DFT results

At the r2SCAN+rVV10 level, a shorted capacitor of wurtzite Al0.86B0.14N (0001) between Rh(111) electrodes (8 cation planes thick, ordered alloy with zigzag chains of the rarer cation, fcc Rh strained to fit the film, abrupt single-domain model, at the interface that the polarization points toward) (remark: not checked against measurements) shows a N_contacts/A for N(film)–Rh(electrode) of 1.8 per nm², a minimum N(film)–Rh(electrode) interatomic distance d_min of 2.26 Å, a mean separation of film N and electrode Rh atoms in contact across the interface of 2.26 Å, a N_contacts/A for Al(film)–Rh(electrode) of 26.9 per nm², a minimum Al(film)–Rh(electrode) interatomic distance d_min of 2.45 Å and a mean separation of film Al and electrode Rh atoms in contact across the interface of 2.75 Å.